{"compound": "aqueous conversion of [In(C2H3O2)2(H2O)4]⁺ (octahedral, singlet, ligand bound by 2 carboxyl O) to [In(C2H3O2)2(H2O)3]⁺ (pentagonal bipyramidal, singlet, ligand bound by 4 carboxyl O)", "system": "balanced by liquid water; ligand, in any protonation state: acetate", "method": "r²SCAN-D4/SMD//B3LYP-D4 with no outer waters", "remark": "not checked against measurements", "standard Gibbs energy change at 25 °C [kJ/mol]": -11.6}
{"compound": "aqueous conversion of [Cd(C2H3O2)(H2O)6]⁺ (pentagonal bipyramidal, singlet, ligand bound by 1 carboxyl O) to [Cd(C2H3O2)(H2O)5]⁺ (octahedral, singlet, ligand bound by 1 carboxyl O)", "system": "balanced by liquid water; ligand, in any protonation state: acetate", "method": "r²SCAN-D4/SMD//B3LYP-D4 with no outer waters", "remark": "not checked against measurements", "standard Gibbs energy change at 25 °C [kJ/mol]": -10.5}
{"compound": "aqueous conversion of [Bi(C2O4)(H2O)6]⁺ (square antiprismatic, singlet, ligand bound by 2 carboxyl O) to [Bi(C2O4)(H2O)4]⁺ (octahedral, singlet, ligand bound by 2 carboxyl O)", "system": "balanced by liquid water; ligand, in any protonation state: oxalate", "method": "PBE0-D3(BJ)/SMD//B3LYP-D4 with no outer waters", "remark": "not checked against measurements", "standard Gibbs energy change at 25 °C [kJ/mol]": -5.7}
{"compound": "the aqueous conversion of [Ni(NH2O)(H2O)5]⁺ (octahedral, triplet, ligand bound by 1 amine N) to [Ni(NH2OH)(OH)(H2O)4]⁺ (octahedral, triplet, ligand bound by 1 O on N, protonated at amine N)", "system": "balanced by liquid water; ligand, in any protonation state: hydroxylamine", "method": "ωB97M-V/SMD//B3LYP-D4 with no outer waters", "remark": "not checked against measurements", "standard Gibbs energy change at 25 °C [kJ/mol]": -6.1}
{"compound": "aqueous conversion of [Zr(O2)(OH)3(H2O)]⁻ (trigonal prismatic, singlet, ligand bound by 2 O) to [Zr(O2)(OH)3(H2O)2]⁻ (pentagonal bipyramidal, singlet, ligand bound by 2 O)", "system": "balanced by liquid water; ligand, in any protonation state: peroxide", "method": "ωB97M-V/SMD//B3LYP-D4 with 12 explicit outer waters and a learned potential's vibrations", "remark": "not checked against measurements; unsure by about 10 kJ/mol", "standard Gibbs energy change at 25 °C [kJ/mol]": 9.0}
{"compound": "the aqueous conversion of [ZrCl3(OH)2(H2O)]⁻ (octahedral, singlet) to [ZrCl3(OH)2(H2O)2]⁻ (pentagonal bipyramidal, singlet)", "system": "balanced by liquid water", "method": "PBE0-D3(BJ)/SMD//B3LYP-D4 with no outer waters", "remark": "not checked against measurements", "standard Gibbs energy change at 25 °C [kJ/mol]": 41.7}
{"compound": "aqueous conversion of [Bi(C6H4O2)(H2O)3]⁺ (roughly square pyramidal, singlet, ligand bound by 2 phenolic O) to [Bi(C6H4O2)(H2O)5]⁺ (pentagonal bipyramidal, singlet, ligand bound by 2 phenolic O)", "system": "balanced by liquid water; ligand, in any protonation state: catecholate", "method": "r²SCAN-D4/SMD//B3LYP-D4 with no outer waters", "remark": "not checked against measurements", "standard Gibbs energy change at 25 °C [kJ/mol]": 2.1}
{"compound": "aqueous conversion of [Ce(C10H12N2O8)(H2O)2]⁻ (distorted dodecahedral, doublet, ligand bound by 2 amine N and 4 carboxyl O) to [Ce(C10H12N2O8)]⁻ (octahedral, doublet, ligand bound by 2 amine N and 4 carboxyl O)", "system": "balanced by liquid water; ligand, in any protonation state: ethylenediaminetetraacetate", "method": "ωB97M-V/SMD//B3LYP-D4 with no outer waters", "remark": "not checked against measurements", "standard Gibbs energy change at 25 °C [kJ/mol]": 12.4}
{"compound": "aqueous conversion of [GeCl3(OH)2]⁻ (trigonal bipyramidal, singlet) to [GeCl3(OH)2(H2O)]⁻ (octahedral, singlet)", "system": "reaction balanced with liquid water", "method": "LC-ωPBE-D3(BJ)/SMD//B3LYP-D4 with no outer waters", "remark": "not checked against measurements", "standard Gibbs energy change at 25 °C [kJ/mol]": 33.6}
{"compound": "the aqueous conversion of [NbO(OH)(H2O)4]²⁺ (distorted octahedral, singlet) to [Nb(OH)3(H2O)3]²⁺ (octahedral, singlet)", "system": "balanced by liquid water", "method": "LC-ωPBE-D3(BJ)/SMD//B3LYP-D4 with no outer waters", "remark": "not checked against measurements", "standard Gibbs energy change at 25 °C [kJ/mol]": 7.0}
{"compound": "aqueous conversion of [Cd(C3H4N2)(H2O)5]²⁺ (octahedral, singlet, ligand bound by 1 ring N, protonated at ring N) to [Cd(C3H4N2)(H2O)6]²⁺ (pentagonal bipyramidal, singlet, ligand bound by 1 ring N, protonated at ring N)", "system": "balanced by liquid water; ligand, in any protonation state: pyrazole", "method": "ωB97M-V/SMD//B3LYP-D4 with 12 explicit outer waters and a learned potential's vibrations", "remark": "not checked against measurements; unsure by about 10 kJ/mol", "standard Gibbs energy change at 25 °C [kJ/mol]": 14.0}
{"compound": "aqueous conversion of [Fe(CN)4(H2O)2]⁻ (octahedral, doublet, ligand bound by 4 C) to [Fe(CN)4(H2O)2]⁻ (octahedral, sextet, ligand bound by 4 C)", "system": "ligand, in any protonation state: cyanide", "method": "r²SCAN-D4/SMD//B3LYP-D4 with no outer waters", "remark": "not checked against measurements", "standard Gibbs energy change at 25 °C [kJ/mol]": 99.1}
{"compound": "aqueous conversion of [Hf(CH3O3S)(OH)3(H2O)2] (distorted octahedral, singlet, ligand bound by 1 sulfuryl O) to [Hf(CH3O3S)(OH)3(H2O)] (octahedral, singlet, ligand bound by 2 sulfuryl O)", "system": "balanced by liquid water; ligand, in any protonation state: methanesulfonate", "method": "LC-ωPBE-D3(BJ)/SMD//B3LYP-D4 with no outer waters", "remark": "not checked against measurements", "standard Gibbs energy change at 25 °C [kJ/mol]": 13.8}
{"compound": "aqueous conversion of [In(NO3)(OH)(H2O)4]⁺ (octahedral, singlet, ligand bound by 1 O) to [In(NO3)(OH)(H2O)5]⁺ (pentagonal bipyramidal, singlet, ligand bound by 1 O)", "system": "balanced by liquid water; ligand, in any protonation state: nitrate", "method": "ωB97M-V/SMD//B3LYP-D4 with no outer waters", "remark": "not checked against measurements", "standard Gibbs energy change at 25 °C [kJ/mol]": 18.0}
{"compound": "the aqueous conversion of [MoO3Cl2(H2O)]²⁻ (distorted octahedral, singlet) to [MoO3Cl2]²⁻ (trigonal bipyramidal, singlet)", "system": "balanced by liquid water", "method": "LC-ωPBE-D3(BJ)/SMD//B3LYP-D4 with no outer waters", "remark": "not checked against measurements", "standard Gibbs energy change at 25 °C [kJ/mol]": -9.2}
{"compound": "aqueous conversion of [Sn(C2H6O7P2)(H2O)3] (roughly square pyramidal, singlet, ligand bound by 2 phosphoryl O, protonated at alcohol O and phosphoryl O ×2) to [Sn(C2H6O7P2)(H2O)2] (seesaw, singlet, ligand bound by 2 phosphoryl O, protonated at alcohol O and phosphoryl O ×2)", "system": "balanced by liquid water; ligand, in any protonation state: 1-hydroxyethane-1,1-diphosphonate", "method": "ωB97M-V/SMD//B3LYP-D4 with no outer waters", "remark": "not checked against measurements", "standard Gibbs energy change at 25 °C [kJ/mol]": -7.2}